Calculated properties

monoclinic Ta3YO9 (#11), positive charge carriers (holes) | HSE06 with spin–orbit coupling | maximum PF/τ at 300 K 23 ×10¹⁰ W/(m K² s) | maximum PF/τ at 600 K 28 ×10¹⁰ W/(m K² s) | maximum PF/τ at 900 K 27 ×10¹⁰ W/(m K² s)
gray As (R-3m), holes | HSE06 with spin–orbit coupling | maximum PF/τ at 300 K 1.3 ×10¹⁰ W/(m K² s) | maximum PF/τ at 600 K 5.6 ×10¹⁰ W/(m K² s) | maximum PF/τ at 900 K 13 ×10¹⁰ W/(m K² s)